Crystal & Method & Work of interfacial separation [J/m^2] & Shortest film–substrate distance [angstrom] & Interface dipole (ID) [eV] \\
\hline
Fm$\bar{3}$m PrN(100) covered by Pnna GeAsSe(001) & r²SCAN+rVV10 & 0.60 & 3.21 & 0.95 \\